Simulation summary

Calculations on free carriers (electrons) in LaGaO3 (Imma, orthorhombic) with HSE06+SOC yield a maximum power factor divided by relaxation time at 300 K of 2.7 ×10¹⁰ W/(m K² s), a maximum power factor divided by relaxation time at 600 K of 7.9 ×10¹⁰ W/(m K² s) and a maximum power factor divided by relaxation time at 900 K of 23 ×10¹⁰ W/(m K² s).
Calculations on positive charge carriers (holes) in sillimanite (Al2SiO5) (Pnma, orthorhombic) with r2SCAN+SOC yield a maximum power factor divided by relaxation time at 300 K of 15 ×10¹⁰ W/(m K² s), a maximum power factor divided by relaxation time at 600 K of 23 ×10¹⁰ W/(m K² s) and a maximum power factor divided by relaxation time at 900 K of 24 ×10¹⁰ W/(m K² s).
Calculations on holes in CaRhF5 (C2/c) with r2SCAN+SOC (remark: The undoped crystal's own electrons and holes change the coefficient by 10 μV/K or more up to 10¹⁹ per cm³ at 900 K, and the second set's often at heavier doping and lower temperature too. Those values, of which some even have their sign reversed, hang on the gap, and on giving electrons and holes the same relaxation time. r2SCAN usually makes a gap too narrow. HSE06 gives these bands a gap of 3.11 eV; The holes are so heavy that they may hop rather than move in bands, which the calculation assumes) yield a maximum power factor divided by relaxation time at 300 K of 10 ×10¹⁰ W/(m K² s), a maximum power factor divided by relaxation time at 600 K of 9.5 ×10¹⁰ W/(m K² s) and a maximum power factor divided by relaxation time at 900 K of 8.8 ×10¹⁰ W/(m K² s).
With HSE06+SOC, we obtain for holes in CaGe(BO3)2 (R-3) a maximum power factor divided by relaxation time at 300 K of 23 ×10¹⁰ W/(m K² s), a maximum power factor divided by relaxation time at 600 K of 29 ×10¹⁰ W/(m K² s) and a maximum power factor divided by relaxation time at 900 K of 30 ×10¹⁰ W/(m K² s).
With r2SCAN+SOC, we obtain for electrons in In2TeO6 (P321) a maximum power factor divided by relaxation time at 300 K of 2.0 ×10¹⁰ W/(m K² s), a maximum power factor divided by relaxation time at 600 K of 5.6 ×10¹⁰ W/(m K² s) and a maximum power factor divided by relaxation time at 900 K of 10 ×10¹⁰ W/(m K² s).
With HSE06+SOC, we obtain for holes in tetradymite-type Sb2Te2Se (R-3m) a maximum power factor divided by relaxation time at 300 K of 20 ×10¹⁰ W/(m K² s), a maximum power factor divided by relaxation time at 600 K of 46 ×10¹⁰ W/(m K² s) and a maximum power factor divided by relaxation time at 900 K of 70 ×10¹⁰ W/(m K² s).
Calculations on positive charge carriers (holes) in SrZrV2O8 (C2/m, monoclinic) with HSE06+SOC yield a peak relaxation-time-normalized power factor at 300 K with S at least 100 μV K⁻¹ in absolute value of 8.8 ×10¹⁰ W/(m K² s).
With HSE06+SOC, we obtain for free carriers (electrons) in YNbN2 (P6_3/mmc, hexagonal) a maximum power factor divided by relaxation time at 300 K of 9.4 ×10¹⁰ W/(m K² s), a maximum power factor divided by relaxation time at 600 K of 30 ×10¹⁰ W/(m K² s) and a maximum power factor divided by relaxation time at 900 K of 71 ×10¹⁰ W/(m K² s).
With r2SCAN+SOC, we obtain for holes in HfSi2O6 (C2/c) a maximum power factor divided by relaxation time at 300 K of 12 ×10¹⁰ W/(m K² s), a maximum power factor divided by relaxation time at 600 K of 21 ×10¹⁰ W/(m K² s) and a maximum power factor divided by relaxation time at 900 K of 24 ×10¹⁰ W/(m K² s).
Calculations on positive charge carriers (holes) in Rb3SiF7 (P4/mbm, tetragonal) with r2SCAN+SOC (remark: The holes are so heavy that they may hop rather than move in bands, which the calculation assumes) yield a maximum power factor divided by relaxation time at 300 K of 24 ×10¹⁰ W/(m K² s), a maximum power factor divided by relaxation time at 600 K of 25 ×10¹⁰ W/(m K² s) and a maximum power factor divided by relaxation time at 900 K of 22 ×10¹⁰ W/(m K² s).
Calculations on positive charge carriers (holes) in Ca4PNSe (Cmcm, orthorhombic) with r2SCAN+SOC yield a maximum power factor divided by relaxation time at 300 K of 6.3 ×10¹⁰ W/(m K² s), a maximum power factor divided by relaxation time at 600 K of 18 ×10¹⁰ W/(m K² s) and a maximum power factor divided by relaxation time at 900 K of 34 ×10¹⁰ W/(m K² s).
With HSE06+SOC, we obtain for positive charge carriers (holes) in Ag5InF8 (C2/m, monoclinic) (remark: The holes are so heavy that they may hop rather than move in bands, which the calculation assumes) a maximum power factor divided by relaxation time at 300 K of 5.8 ×10¹⁰ W/(m K² s), a maximum power factor divided by relaxation time at 600 K of 7.1 ×10¹⁰ W/(m K² s) and a maximum power factor divided by relaxation time at 900 K of 7.5 ×10¹⁰ W/(m K² s).